With ωB97M-V/SMD//B3LYP-D4, we obtain for the reaction of HF with Si(OH)2(CH2Cl)(OSiH3) in water to give SiH3(OH) and SiF(OH)2(CH2Cl) (1 M undissociated species in pure water, implicit solvent only) (remark: checked against only a few measurements; the continuum hydrates HF too weakly) a ΔG of reaction (25 °C) of -27.4 kJ/mol and an E_el(products) − E_el(reactants) of -21.0 kJ/mol.
Calculations on the reaction of HF with Si(OH)3(AsH2) in water to give SiF(OH)3 and AsH3 (1 M undissociated species in pure water, implicit solvent only) with PBE0-D3(BJ)/SMD//B3LYP-D4 (remark: checked against only a few measurements; the continuum hydrates HF too weakly) yield a ΔG of reaction (25 °C) of -111.3 kJ/mol.
Calculations on the aqueous reaction HF + [SiH(OH)(BH3)(SiH3)]⁻ → [SiF(OH)(BH3)(SiH3)]⁻ + H2 (undissociated molecules at 1 mol/L in pure water, no explicit solvent) with ωB97M-V/C-PCM//B3LYP-D4 (remark: ωB97M-V favors borates' fluorination far too much, to judge by measurements; continuum solvation is poor at so high a charge) yield a ΔG of reaction (25 °C) of -126.5 kJ/mol.
With ωB97M-V/SMD//B3LYP-D4, we obtain for the reaction of HF with Si(NH2)2(OSiH3)(NHSiH3) in water to give SiH3(NH2) and SiF(NH2)2(OSiH3) (1 M undissociated species in pure water, implicit solvent only) (remark: checked against only a few measurements; the continuum hydrates HF too weakly) a ΔG of reaction (25 °C) of -80.5 kJ/mol and an E_el(products) − E_el(reactants) of -72.7 kJ/mol.
With LC-ωPBE-D3(BJ)/SMD//B3LYP-D4, we obtain for the aqueous process yielding Si(CH3)(NH2)2(OP(O)(OH)2) + SiH3(NH2) from Si(CH3)(NH2)2(NHSiH3) + H3PO4 (1 M undissociated species in pure water, implicit solvent only) (remark: checked against only a few measurements) a ΔG of reaction (25 °C) of -80.3 kJ/mol.
With DLPNO-CCSD(T)/CBS//B3LYP-D4 plus ωB97M-V/SMD solvation, we obtain for the reaction of HCl with GeF3(OSiH3) in water to give SiH3(OH) and GeF3Cl (1 M undissociated species in pure water, implicit solvent only) (remark: checked against only a few measurements) a ΔG of reaction (25 °C) of -13.7 kJ/mol.
Calculations on the reaction of NH2OH with Si(NH2)4 in water to give NH3 and Si(NH2)3(ONH2) (1 M undissociated species in pure water, implicit solvent only) with ωB97M-V/SMD//B3LYP-D4 (remark: checked against only a few measurements) yield a ΔG of reaction (25 °C) of -39.0 kJ/mol and an E_el(products) − E_el(reactants) of -37.3 kJ/mol.
With r2SCAN-D4/SMD//B3LYP-D4, we obtain for the aqueous process yielding SiCl(OSiH3)2(OP(O)(OH)2) + SiH3(OH) from H3PO4 + SiCl(OSiH3)3 (1 M undissociated species in pure water, implicit solvent only) (remark: checked against only a few measurements) a ΔG of reaction (25 °C) of 22.7 kJ/mol.